Simulation summary

When NaMoCl6 in P42/m, No. 84 is calculated with r2SCAN+U+rVV10 shifted to the HSE06 gap, the ordinary-ray index of refraction at a wavelength of 589 nm is 3.20 and the refractive index n in the crystallographic c direction at λ = 589 nm is 2.90.
We ran DFT-r2SCAN on V5RuGa2 in P-4m2, No. 115 and found that its E_f is -0.36 eV atom⁻¹.
We ran r2SCAN+rVV10 on Ge4SiS6 in Cc, No. 9 and found that its hole eff. mass (9° from a) is 1.3 m0, its effective hole mass along a direction tilted 9° from the normal to the a–b plane is 1.6 m0 and its m_h* (∥ b) is 2.3 m0.
We ran DFT-r2SCAN on CsReOF6 in P21/c, No. 14 and found that its closest Re–O contact distance is 1.68 Å, its closest Re–F contact distance is 1.90 Å and its closest Cs–F contact distance is 3.07 Å.
When C24H32FeN8O4 in P-1, No. 2 is calculated with r2SCAN+rVV10, the B/G ratio is 2.94, the longitudinal sound velocity is 4.58 km/s, the shear sound velocity is 2.22 km/s, the Debye-averaged speed of sound is 2.49 km/s, the θ_D is 351 K and the glass limit of κ_lat is 1.1 W/m-K.
We ran DFT-r2SCAN on AuCrSnSe3 in Cmcm, No. 63 and found that its net magnetic moment μ is 0.50 μB per atom.
We ran DFT-r2SCAN on Ba8MgGa2 in Imm2, No. 44 and found that its free-carrier plasma frequency is 1.22 eV, its root-mean-square Fermi velocity is 2.05 ×10⁵ m/s, its ρ_0λ product is 72.9 ×10⁻¹⁶ Ω m², its minimum plasma frequency is 1.08 eV, its largest principal value of ω_p is 1.34 eV and its ρ_0λ along the best axis is 61.9 ×10⁻¹⁶ Ω m².
When Au3NbTe2Se2 in Cmm2, No. 35 is calculated with r2SCAN+rVV10, the B/G ratio is 1.93, the longitudinal sound velocity is 2.73 km/s, the shear sound velocity is 1.51 km/s, the Debye-averaged speed of sound is 1.69 km/s, the θ_D is 165 K and the glass limit of κ_lat is 0.34 W/m-K.